DFT results

Compound  Space group  System  Method  Remark  Result
Ga2AlN3  Cc, No. 9  -2% biaxial strain in the (001) plane  PET-MAD-S 1.6 (machine-learned potential)  -  strain energy per atom 13.52 meV per atom; average in-plane normal stress (+ tensile, − compressive) -10.14 GPa
PtCu3As2  P-4m2, No. 115  +1.5% shear strain between [001] and [110]  MACE-MPA-0 (machine-learned potential)  -  strain energy per atom 0.021 meV per atom; τ_shear 0.028 GPa
hexagonal cesium magnesium trichloride  P63/mmc, No. 194  +1% biaxial strain in the (0001) plane, other dimensions held  PBEsol+D3(BJ)  -  strain energy per atom 0.524 meV per atom; average in-plane normal stress (+ tensile, − compressive) 0.492 GPa
InSe  I4/mcm  -2% uniaxial strain along [001]  MACE-MPA-0 (machine-learned potential)  -  strain energy per atom 2.175 meV per atom; uniaxial stress (+ tensile, − compressive) -1.172 GPa
Hf4ZnSn  C2/m, No. 12  -3% biaxial strain in the (001) plane  PET-OMat-S (machine-learned potential)  -  strain energy per atom 18.77 meV per atom; average in-plane normal stress (+ tensile, − compressive) -4.244 GPa
TiV4Si3  I4/mcm, No. 140  -3% biaxial strain in the (001) plane  SevenNet-0 (machine-learned potential)  -  strain energy per atom 31.83 meV per atom; average in-plane normal stress (+ tensile, − compressive) -13.85 GPa
ordered W0.5Mo0.5S2  P-6m2, No. 187  -1% biaxial strain in the (0001) plane  GFN1-xTB (tight binding)  doubtful: it relaxed to a cell whose proportions differ from the given one's by over 8%  strain energy per atom 2.345 meV per atom; average in-plane normal stress (+ tensile, − compressive) -2.215 GPa
LuTlPI  R3m, No. 160  -2.4% biaxial strain in the (0001) plane  PBE+D3(BJ)  -  strain energy per atom 8.969 meV per atom; average in-plane normal stress (+ tensile, − compressive) -2.051 GPa
BaSe3  P-421m  +3% uniaxial strain along [100], other dimensions held  DFT-PBEsol  -  strain energy per atom 4.029 meV per atom; uniaxial stress (+ tensile, − compressive) 1.580 GPa
boron monophosphide  P-6m2, No. 187  -1% biaxial strain in the (0001) plane  rev-vdW-DF2  -  strain energy per atom 5.363 meV per atom; average in-plane normal stress (+ tensile, − compressive) -5.430 GPa
AlInGa6Sb6As2  Imm2, No. 44  -2.4% uniaxial strain along [010], other dimensions held  DFT-r2SCAN  -  strain energy per atom 5.319 meV per atom; uniaxial stress (+ tensile, − compressive) -2.612 GPa
Li6PBi  P-6m2, No. 187  +1.5% biaxial strain in the (0001) plane, other dimensions held  DFT-PBEsol  -  strain energy per atom 2.334 meV per atom; average in-plane normal stress (+ tensile, − compressive) 1.363 GPa